O2 adsorbed on Si-terminated Mo5Si3(110); RPBE//rev-vdW-DF2 (remark: the same calculation in rev-vdW-DF2 missed its lab check on binding energies; some starts fell apart, so it may be short-lived); harmonic free energy of adsorption at 10 Pa (200 °C): -0.98 eV; harmonic free energy of adsorption at 10 Pa (300 °C): -0.73 eV; harmonic free energy of adsorption at 10 Pa (400 °C): -0.49 eV
dissociative attachment of a free electron to AsO$_{2}$F (gas phase, products AsO$_{2}$⁻ and F); ωB97M-V//ωB97X-D3(BJ) (remark: not checked against measurements); thermochemical threshold energy at 0 K: 0.25 eV
adsorbate-free W(110), surface W atom (bonded to 10 W, and to O and C of the adsorbate; 0.1 Å above the adsorbate-free surface's top heavy atom; one of 3 alike) beside reacted tricarbonyl(1,3-cyclohexadiene)ruthenium (split into C8H8O2Ru (on W) and CO (on W)), coverage = 0.88/nm2; r2SCAN on r2SCAN+rVV10 geometries (remark: other products may be lower); Bader charge of W (ground state): 0.41 e; Bader charge of W (with the core hole, counting its charge): -0.15 e; range of the initial-state W 4f7/2 shifts over the like atoms (highest less lowest): 0.30 eV
Na_Ta substitutional defect in amorphous Ta$_{50}$N$_{32}$O$_{18}$, mean across local environments, one per site; RPBE on r2SCAN geometries (remark: not checked against measurements; a learned potential made the glass; some hops don't start from their lowest state; sites were chosen for an easy hop of the host's atom); binding energy to a neighbouring Ta vacancy (positive if they attract): 0.27 eV
gaseous GeCl3(NHMe), name: trichloro(methylamino)germane; ωB97X-D3(BJ); Hirshfeld charge on the Ge atom: 0.46 e; least positive Hirshfeld charge on one Cl atom: -0.14 e; most positive Hirshfeld charge on one Cl atom: -0.12 e; Hirshfeld charge on the methylamido ligand: -0.06 e
amorphous InGaZnO4 (cooled at 270 K/ps), O atom (bonded to 2 Ga and 1 Zn; 2.95 Å from the defect) at an O vacancy holding two H (charge 0; as two H on metals; the missing O was bonded to 2 Ga and 1 Zn; nearest metals Zn at 1.8 Å, Ga at 2.0 Å, Ga at 2.2 Å, In at 3.6 Å and Zn at 3.7 Å); LAK on r2SCAN geometries (remark: such values missed their lab check; a learned potential made the glass; includes a lasting rearrangement of the glass); quadrupole coupling C_Q of ¹⁷O: -4.81 MHz
TiN (titanium nitride) (Fm$\bar{3}$m, No. 225), free-standing [110] nanowire (d = 0.75 nm), 14 atoms per unit cell, composition Ti$_{7}$N$_{7}$, T = 300 K, transport along the wire axis; r²SCAN (remark: not checked against measurements; magnetic here, unlike the bulk, perhaps spuriously); ballistic conductance (Fermi level shifted by -0.2 eV): 2.54 G₀; ballistic conductance (Fermi level shifted by -0.1 eV): 2.47 G₀; ballistic conductance (Fermi level shifted by +0.1 eV): 1.52 G₀; ballistic conductance (Fermi level shifted by +0.2 eV): 1.98 G₀
clean copper (111) surface, (cyclopentadienyl)tris(dimethylamido)hafnium adsorbed on a full inhibitor layer of aniline (bound by aniline → C6H6N* + ½ H2; 5.4 per nm²), in-plane cell area 1.48 nm²; r2SCAN+rVV10; shortest distance from the molecule's H to an inhibitor's H: 2.17 Å; height of the precursor's Hf above the undisturbed layer's top heavy atom: 4.2 Å; net Bader charge of the adsorbed molecule: 0.00 e
H_i in a-Ga-Zn-O (Ga:Zn = 1:1), 162-atom supercell, sample 8; DD-PBE0 (remark: a learned potential made the glass; the activation energy is too high, to judge by measurements); long-range migration barrier from the deepest site (charge +1): 1.31 eV
hydrogen interstitial close to the amorphous HfO$_{2}$/amorphous InGaZn$_{4}$O$_{7}$ interface, 2.7 Å from interface 1 in a-HfO$_{2}$, bonded to 1 O for q = +1 and to 1 Ga + 1 Zn for q = -1; HSE06 (remark: one site in one model; its depth differs with its charge; this method missed its lab check); effective correlation energy U (charge 0): -4.50 eV
the reaction SiHN(C(CH3)(NCH(CH3)2))(CH(CH3)2)* → iPr-amd* + SiH* on Ni-terminated δ-Ni2Si(100) (axes b < a < c), iPr-amd: N,N'-diisopropylacetamidinate; RPBE//rev-vdW-DF2; activation barrier from the adsorbed reactant: 1.07 eV
Ti at the Σ11 (113)[1-10] symmetric tilt grain boundary in bcc Mo, 1.01 solute atoms per nm²; PBEsol (remark: the same calculation in r2SCAN missed its lab check); segregation energy from its most stable site in bulk Mo (negative if bound) (most stable site): -0.20 eV
OH/H$_{2}$O-terminated AlN(0001) (3:1 ratio, one ligand on every top Al), etch step *Al + *OH + HF(g) → *Al-F + H2O(g) (HF turning OH into H2O), 1.00 nm² slab cell; transition-state theory on rev-vdW-DF2//r2SCAN+rVV10 (remark: not checked against measurements; other bonds change too; the polar slab has an unscreened field; the surface is metastable, as it has a lower form); log10 of the rate constant of crossing the barrier in s⁻¹ (from the adsorbed state, 25 °C): 2.3; log10 of the rate constant of crossing the barrier in s⁻¹ (from the adsorbed state, 250 °C): 6.5; log10 of the rate constant of crossing the barrier in s⁻¹ (from the adsorbed state, 600 °C): 8.7
a-SiO$_{2}$ terminated by OH at an areal density of 4.1 nm⁻², band of the antisymmetric Si-O stretch of O bonded to two Si (the lower in wavenumber of 2 such; one mode per cell) at the reacting site after the step O-H* + O-SiH3* → (O)2SiH2* + H2 (earlier: SiH3(NiPr2) binds at O-H and loses NiPr2 as HNiPr2), 1.5 nm² per periodic cell; rev-vdW-DF2 (remark: one small patch, and a learned potential made the glass; the product may have lower forms); mean length of the stretching bonds: 1.650 Å
the gas-phase reaction W(NEtMe)6 + H2O → W(NEtMe)5(OH) + HNEtMe; PBE0-D3(BJ) (remark: not checked against measurements); reaction enthalpy at 298 K: -46.1 kJ/mol; reaction entropy at 298 K and 1 bar: 61 J/(mol K)
reactant complex for gas-phase abstraction from Al(CH$_{3}$)$_{3}$ by CH$_{3}$ to give Al(CH$_{2}$)(CH$_{3}$)$_{2}$ and CH$_{4}$, multiplicity = 2; ωB97X-D3(BJ); C-H distance (bond that the reaction breaks): 1.10 Å; C-H Mayer bond order (bond that the reaction breaks): 0.93; C-H distance (bond that the reaction forms): 3.41 Å; C-H Mayer bond order (bond that the reaction forms): 0.00
sinoite (disilicon dinitride oxide), Ni dopant on a Si site; DD-RSH-CAM (remark: less sure for a partly filled d or f shell; the host's gap may be too wide; this method missed its lab check); transition level above valence band (+1/0): 1.40 eV; transition level below conduction band (+1/0): 6.71 eV; transition level above valence band (0/-1): 2.00 eV; transition level below conduction band (0/-1): 6.11 eV; transition level above valence band (-1/-2): 4.10 eV; transition level below conduction band (-1/-2): 4.00 eV
an O vacancy in amorphous Ga-Zn oxide (Ga:Zn = 2:1), 168-atom sample no. 4; HSE06 + transition-state theory with r2SCAN prefactors (remark: a learned potential made the glass; not checked against measurements); log10 of the defect's diffusivity in cm²/s (charge +2, at 100 °C): -20.5; log10 of the defect's diffusivity in cm²/s (charge +2, at 200 °C): -16.6; log10 of the defect's diffusivity in cm²/s (charge +2, at 300 °C): -14.0; log10 of the defect's diffusivity in cm²/s (charge +2, at 400 °C): -12.2
Pca2₁ HfO$_{2}$ with 6.25% Al on cation sites, compensated by vacancies on 1.56% of O sites, in-plane lattice fixed to the polar phase's (001) plane at +1% biaxial strain, most stable orientation of this phase, one Hf$_{30}$Al$_{2}$O$_{63}$ special quasirandom structure; HSE06 on r2SCAN+rVV10 geometries (remark: not checked against measurements); theoretical band gap (counting any defect levels): 5.36 eV
B3 aluminum phosphide, Cu interstitial defect, charge state +1, free-carrier scattering neglected, defect concentration 1 × 10²⁰ cm⁻³; r2SCAN + T-matrix and Boltzmann transport (remark: this method missed its lab check on dopants that give free carriers; the defect's scattering is probably a little low); lattice thermal conductivity at 200 K: 67.2 W/(m K); lattice thermal conductivity at 400 K: 38.2 W/(m K); lattice thermal conductivity at 600 K: 27.1 W/(m K)
isolated Ru adatom at the B step of Ru(0001) (triangular microfacet) whose edge row has Ti in every third site; transition-state theory on PBEsol (remark: the same calculation in r2SCAN+rVV10 missed its lab check on barriers; the adatom is metastable, as it's lower once it enters or rearranges the surface; functionals disagree on its spin; the added element's arrangement is assumed); rate per path of hopping along the step's foot (25 °C): 180 s⁻¹; rate per path of hopping along the step's foot (100 °C): 17000 s⁻¹; rate per path of hopping along the step's foot (250 °C): 3.3e+06 s⁻¹; rate per path of hopping along the step's foot (400 °C): 6e+07 s⁻¹
bare (110) face of InP, surface P atom (bonded to In, and to 3 O of the adsorbate; 1.9 Å below the adsorbate-free surface's top heavy atom) beside reacted O3 (split into 3 × O (on In and P)), coverage = 0.68/nm2; HSE06 ΔSCF on r2SCAN+rVV10 geometries (remark: its lab check passed, but had no case like this; other products may be lower); core-level P 2p3/2 binding energy (from the vacuum level of the adsorbate-free surface, calibrated to one measured line): 136.82 eV; core-level P 2p3/2 binding-energy shift (relative to the substrate's own line): 3.48 eV
freestanding (100)-oriented cubic fluorite CeO$_{2}$ (Fm-3m) film 6 cation layers thick, 1 H$_{2}$O adsorbed on each surface per 29 Å² cell; LDA on r2SCAN+rVV10 geometries (remark: the same calculation in r2SCAN+rVV10 missed its lab check); surface energy (mean of both faces, relative to the crystal and free H2O at 0 K): 0.77 J/m2; energy change from the bare film (per H2O taken up, negative if favorable): -2.101 eV
isolated Ne⁰–Rb⁰ atom pair, lowest-lying state found, measured from the free-atom dissociation limit; scalar-relativistic PBE0 (remark: not checked against measurements); interaction energy (3 Å apart): 0.062 eV
clean (001) surface of silicon with 2×1 periodicity, reaction SiH3CH3(g) → SiH2CH3* + H* (dissociative adsorption; SiH2CH3 goes to the Si atom and H to the Ga atom) at the two atoms of one dimer (bare Si and bare Ga), in-plane supercell area 2.36 nm²; transition-state theory on r2SCAN+rVV10 (remark: this method missed its lab check on barriers; a lower path may exist); log10 of the rate constant of crossing the barrier in s⁻¹ (from the adsorbed state, 800 °C): 9.5; log10 of the rate constant of crossing the barrier in s⁻¹ (from the adsorbed state, 1000 °C): 10.0
F-terminated m-ZrO$_{2}$($\bar{1}$11) (18.0 F nm⁻²), reaction Zr(C2H5)3* + F* → Zr vacancy + ZrF(C2H5)3(g) at a top Zr atom (originally bonded to already come out onto the surface, 6.4 Å from its site, and has 6 F), 1.33 nm² supercell with the surface rebuilt; r2SCAN+rVV10 (remark: not checked against measurements; includes a rearrangement of the surface; the surface has many rebuilt forms, and lower ones may exist; the surface is metastable, as it has a lower form); desorption energy of the etch product: 2.27 eV
otherwise uncovered (2×1) Si(001) with SB steps in the rebonded configuration, reaction CH3* + H* → CH4(g) (recombinative desorption) at the two atoms of the upper terrace's last dimer (Si-CH3 and Ge-H), in-plane supercell area 4.73 nm²; r2SCAN+rVV10 (remark: a structure isn't fully relaxed; the steps were kept buckled, though a level form with spins is lower in some methods); zero-point correction to the activation barrier: -0.08 eV
H$_{2}$O + SiH(OH)$_{2}$(GeH$_{3}$) → SiH(OH)$_{3}$ + GeH$_{4}$ (in water), undissociated solutes at 1 mol L⁻¹ in pure water, no explicit solvent molecules; DLPNO-CCSD(T)/CBS//B3LYP-D4 plus ωB97M-V/SMD solvation (remark: checked against only a few measurements); Gibbs energy of reaction at 25 °C: -109.9 kJ/mol
In-Ga-Zn oxide (amorphous, 2:1:1 metal atomic ratio), O atom (of a hydroxyl; neighbours Ga at 2.12 Å (which has 6 O), In at 2.18 Å (6 O), In at 2.33 Å (6 O); H at 0.978 Å; 0.98 Å from the defect) at interstitial H (charge +1; as a hydroxyl; nearest metals In at 2.6 Å, In at 2.8 Å, Ga at 2.8 Å, In at 2.9 Å and Ga at 3.1 Å), 1 eV broadening applied, energy calibrant: measured ZnO peak; LAK with a full core hole on r2SCAN geometries (remark: not checked against measurements; a learned potential made the glass); peak cross-section of the O K-edge absorption (the only peak): 1.50 Mb
polar orthorhombic (Pca21) HfO2 with La on 6.25% of the cation sites and compensating vacancies on 1.56% of the O sites, (001) film at -2% biaxial strain, one quasi-random Hf30La2O63 cell; r2SCAN+rVV10; mean Born effective charge of La: 4.33 e; mean Born effective charge of Hf: 5.18 e; mean Born effective charge of O: -2.61 e
dissociation of adsorbed HCl into adsorbed Cl and H on Al/Ir-terminated IrAl(110); harmonic transition-state theory on RPBE//rev-vdW-DF2 (remark: the saddle is mainly another motion than the bond's breaking); log10 of the forward rate constant in s⁻¹ (200 °C): 10.3; log10 of the forward rate constant in s⁻¹ (300 °C): 10.6; log10 of the forward rate constant in s⁻¹ (400 °C): 10.9; log10 of the backward rate constant in s⁻¹ (300 °C, per site at unit coverages): 1.8; log10 of the reaction probability per collision from the gas (300 °C): -3.4
B2 TiFe, r²SCAN geometry; r²SCAN; ballistic conductance per area (across the (001) plane): 0.348 ×10¹⁵ S/m²; ballistic conductance per area (across the (110) plane): 0.343 ×10¹⁵ S/m²; ballistic conductance per area (across the (111) plane): 0.344 ×10¹⁵ S/m²